{"formula": "RuNi5", "sg": "Pmmn", "case": "(010) surface, 11.2 Å film", "xc": "r²SCAN+rVV10", "magnetic moment [μB per atom]": 0.93}
{"formula": "La2CoNiO6", "sg": "R-3", "xc": "vdW-DF-cx", "magnetic moment [μB per atom]": 0.25}
{"formula": "TbIrSi3", "sg": "I4mm", "xc": "DFT (PBEsol)", "magnetic moment [μB per atom]": 1.15}
{"formula": "tetragonal NdTiGe", "sg": "P4/nmm", "xc": "hybrid DFT (HSE06)", "magnetic moment [μB per atom]": 1.77}
{"formula": "tetragonal CePd2Si2", "sg": "I4/mmm", "case": "(100) slab, t_film = 6.2 Å", "xc": "DFT (PBEsol)", "magnetic moment [μB per atom]": 0.15}
{"formula": "tetragonal CaRhCoP2", "sg": "I-4m2", "case": "(100) slab, t_film = 3.9 Å", "xc": "DFT (r2SCAN)", "magnetic moment [μB per atom]": 0.00}
{"formula": "VIrGa", "sg": "P-62m", "case": "(10-10) surface, 6.2 Å film", "xc": "DFT (r2SCAN)", "magnetic moment [μB per atom]": 0.59}
{"formula": "rhombohedral Ta2Co3Au2", "sg": "R-3m", "case": "(0001) slab, t_film = 13.3 Å", "xc": "BEEF-vdW", "magnetic moment [μB per atom]": 0.18}
{"formula": "monoclinic Ti3Co2Ru2Al", "sg": "C2/m", "xc": "r²SCAN+rVV10", "magnetic moment [μB per atom]": 0.13}
{"formula": "orthorhombic Ir3Co", "sg": "Imm2", "case": "(100) slab, t_film = 8.1 Å", "xc": "DFT (PBEsol)", "magnetic moment [μB per atom]": 0.46}
{"formula": "monoclinic RbTiSe2", "sg": "C2/c", "case": "(001) slab, t_film = 11.0 Å", "xc": "r²SCAN+rVV10", "magnetic moment [μB per atom]": 0.25}
{"formula": "Rh4Co", "sg": "R-3m", "case": "(11-20) surface, 7.9 Å film", "xc": "DFT-LDA", "magnetic moment [μB per atom]": 0.41}
{"formula": "orthorhombic Co3Pt3Ni2", "sg": "Immm", "case": "(100) slab, t_film = 7.3 Å", "xc": "DFT (PBEsol)", "magnetic moment [μB per atom]": 1.03}
{"formula": "O′3-type Na3SbCo2O6", "case": "(010) slab, t_film = 13.6 Å", "xc": "BLYP", "magnetic moment [μB per atom]": 0.50}
{"formula": "tetragonal Ti4CoZn3", "sg": "P4/mmm", "case": "(110) slab, t_film = 10.7 Å", "xc": "HSEsol", "magnetic moment [μB per atom]": 0.39}
{"formula": "tetragonal CoCu", "sg": "P4/nmm", "case": "(100) slab, t_film = 7.1 Å", "xc": "DFT (PBEsol)", "magnetic moment [μB per atom]": 0.83}